monoclinic LaScO3 in P2/m, No. 10 was studied in DFT-PBEsol, where its shortest Sc nearest-neighbor distance equals 2.006 angstrom.